Calculated properties

We ran r2SCAN meta-GGA on Zn2In2Te5 (space group C2) and found that its energy of formation is -0.51 eV per atom.

We ran r2SCAN+U on CsVF3 (space group P6_3/mmc, no. 194) and found that its energy of formation is -3.04 eV per atom.

When Ca2TiReO6 (space group P-1, no. 2) is calculated with r2SCAN meta-GGA, the energy of formation is -2.80 eV per atom.

We ran r2SCAN meta-GGA on HgCd2O3 (space group C2, no. 5) and found that its energy of formation is -0.97 eV per atom.

When Rb2SnO2 (space group P2_12_12_1, no. 19) is calculated with r2SCAN+rVV10, the energy of formation is -1.57 eV per atom.

When K2Ni3F9 (space group P-3m1, no. 164) is calculated with r2SCAN meta-GGA, the energy of formation is -2.44 eV per atom.

When Rb2NiF6 (space group Fm-3m, no. 225) is calculated with r2SCAN meta-GGA, the energy of formation is -2.50 eV per atom.

When V4GeBC2 (space group P-6m2, no. 187) is calculated with r2SCAN meta-GGA, the energy of formation is -0.51 eV per atom.

When Ho3W2B10 (space group P2/m, no. 10) is calculated with DFT (PBE), the energy of formation is -0.53 eV per atom.

We ran r2SCAN meta-GGA on Ba2InHO3 (space group Immm, no. 71) and found that its energy of formation is -2.10 eV per atom.

When Cs2B6H6 (space group Fm-3m) is calculated with r2SCAN meta-GGA, the energy of formation is -0.37 eV per atom.

When B3 AlP is calculated with r2SCAN meta-GGA, the energy of formation is -0.75 eV per atom. As measured, it has a formation enthalpy of -166.5 kJ/mol (single crystal, 298 K).

We ran DFT (PBE) on Sr3Au2As2 (space group Immm, no. 71) (NM calculation) and found that its energy of formation is -0.92 eV per atom.

We ran r2SCAN meta-GGA on WOsPt (space group Pnma, no. 62) and found that its energy of formation is -0.15 eV per atom.

When LiOsWO6 (space group Pbcn, no. 60) is calculated with r2SCAN meta-GGA, the energy of formation is -1.83 eV per atom.

When LiOsMoO6 (space group P-42_1m, no. 113) is calculated with r2SCAN meta-GGA, the energy of formation is -1.78 eV per atom.

When B3AsO6 (space group P31m, no. 157) is calculated with r2SCAN+rVV10, the energy of formation is -2.01 eV per atom.

We ran r2SCAN meta-GGA on M'-type GdTaO4 and found that its energy of formation is -3.51 eV per atom.

When LiMnNiSi (space group P4/nmm, no. 129) is calculated with r2SCAN meta-GGA, the energy of formation is -0.27 eV per atom.

When TiPtGa (space group P6_3/mmc, no. 194) is calculated with r2SCAN+rVV10, the energy of formation is -0.90 eV per atom.

When gupeiite (Fe3Si) is calculated with DFT (PBE), the energy of formation is -0.32 eV per atom. As measured, it has a formation enthalpy of -94.13 kJ/mol.

We ran r2SCAN meta-GGA on Cu4Mn7O16 (space group P2/m, no. 10) and found that its energy of formation is -1.67 eV per atom.

We ran r2SCAN+rVV10 on ThP2O7 (space group C2/c, no. 15) and found that its energy of formation is -2.98 eV per atom.

We ran r2SCAN meta-GGA on Rb5Co2S6 (space group C2/m, no. 12) and found that its energy of formation is -0.96 eV per atom.

We ran r2SCAN+rVV10 on Ta2NiTe3 (space group C2/m, no. 12) and found that its energy of formation is -0.38 eV per atom.

When Y3ScO6 (space group R-3, no. 148) is calculated with r2SCAN+U, the energy of formation is -3.96 eV per atom.

We ran DFT (PBE) on DySI (space group R-3m, no. 166) and found that its energy of formation is -1.80 eV per atom.

When CuS (space group Fd-3m, no. 227) is calculated with DFT (PBE), the energy of formation is 0.65 eV per atom. Measurements on CuS (covellite, P63/mmc) find a formation enthalpy of -53.1 kJ/mol (298.15 K).

We ran r2SCAN+rVV10 on Pr2TlSb4 (space group P-4m2, no. 115) and found that its energy of formation is -0.78 eV per atom.

When NaInTe2 (space group I4/mcm, no. 140) is calculated with r2SCAN meta-GGA, the energy of formation is -0.75 eV per atom.

When RbMn4AsS3 (space group I4mm, no. 107) is calculated with r2SCAN+rVV10, the energy of formation is -0.94 eV per atom.

We ran r2SCAN+rVV10 on K2Ni2Te2F (space group I4/mmm, no. 139) and found that its energy of formation is -0.87 eV per atom.